Calculated properties

According to r²SCAN, the Mn3Ir(0001) surface (space group P6_3/mmc) has a work function of 4.56 eV.
According to GGA-PBEsol, the Li2Pd2H(010) surface (space group Cmce) has a work function of 3.88 eV.
At the r²SCAN level, the Co2TiIn(331) surface (space group Fm-3m) shows a work function of 4.10 eV.
According to r²SCAN, the Mo3Fe2C(100) surface (space group P4_132) has a work function of 4.24 eV.
According to r²SCAN+rVV10, the HfTiMnNiSi2(201) surface (space group P2_1/m) has a work function of 4.27 eV.
At the r²SCAN level, the VCrCo2Si2(013) surface (space group P2_1/m) shows a work function of 4.52 eV.
At the r²SCAN level, the V3CoNi2Si3(140) surface (space group Amm2) shows a work function of 4.52 eV.
At the r²SCAN level, the TiH(311) surface (space group Fm-3m) shows a work function of 3.92 eV.
At the r²SCAN level, the CaLaMnC2(011) surface (space group Pnma) shows a work function of 2.37 eV.
In the lab, CrSi2 (C40, P6222) shows a work function of 3.9 eV. According to r²SCAN, the (0001) surface of C40 CrSi2 (space group P6222) (no spin) has a work function of 4.17 eV.
According to r²SCAN, the (201) surface of Cu2V6O15 (space group C2/m) has a work function of 5.17 eV.
At the r²SCAN level, the Fe2CoNi2Pt(103) surface (space group P4/mmm) shows a work function of 4.91 eV.
According to r²SCAN, the MoFe2Ru3(02-21) surface (space group R-3m) has a work function of 4.65 eV.
At the r²SCAN level, the Ti2GeN(10-12) surface (space group P6_3/mmc) shows a work function of 3.59 eV.
According to r²SCAN, the (211) surface of Hf2IrCu (space group Fm-3m) has a work function of 3.73 eV.
According to r²SCAN, the Sc2VFe3(0001) surface (space group P6_3/mmc) has a work function of 2.85 eV.
At the r²SCAN level, the CsPt2In(11-2) surface (space group C2/c) shows a work function of 2.83 eV.
In experiments on CoSi (P213), the work function is 4.87 eV (polycrystal). According to r²SCAN, the (210) surface of B20 CoSi (space group P213) (no spin) has a work function of 4.88 eV.
At the r²SCAN level, the (001) surface of Ti2NbSn (space group P42/mmc) shows a work function of 3.84 eV.
According to r²SCAN, the (10-10) surface of Nb3VN4 (space group P63/mmc) has a work function of 4.26 eV.
According to r²SCAN, the FeNi3(213) surface (space group I4/mmm) has a work function of 4.53 eV.
According to r²SCAN, the (11-21) surface of Cr2Ru3Al (space group P-3m1) has a work function of 4.20 eV.
At the r²SCAN level, the (231) surface of TaNb4Fe4Ge4 (space group I4/m) shows a work function of 4.42 eV.
According to r²SCAN, the (001) surface of Hf3Ta2InGaSi (space group P21/m) has a work function of 4.80 eV.
According to r²SCAN+rVV10, the CdSnSb2(011) surface (space group P2_1/c) has a work function of 4.13 eV.
According to r²SCAN, the V3B4(015) surface (space group Immm) has a work function of 4.73 eV.
According to r²SCAN, the ZrCo3(01-18) surface (space group R-3m) has a work function of 4.33 eV.
According to r²SCAN+rVV10, the (01-15) surface of Ra2Sb2Te3 (space group R-3m) has a work function of 3.89 eV.
At the r²SCAN level, the (110) surface of CaLa3NiPd11 (space group Fmm2) (no spin) shows a work function of 3.20 eV.
According to GGA-PBEsol, the Nb2Fe(103) surface (space group I4/mmm) has a work function of 4.34 eV.
According to r²SCAN, the (210) surface of CoB (space group Pnma) (no spin) has a work function of 5.33 eV.
According to r²SCAN, the TiMnH(001) surface (space group Pmma) has a work function of 4.28 eV.